Within PBEsol on HSE06 geometries, a pair made of a F interstitial and a Nb-on-Zr substitution in baddeleyite (zirconia) (charge -1, spin 1/2, about C1 symmetry, nucleus: Nb with 7 O at 1.97 to 2.39 Å, part of the defect and with the most spin) (remark: transition-metal guests' couplings missed their lab check; much of the isotropic part may be the PAW potential's error; the PAW potential put a test molecule's isotropic part far off; the orbital term is left out, and may be large) is found to have an isotropic ⁹³Nb hyperfine coupling a of -83.7 MHz.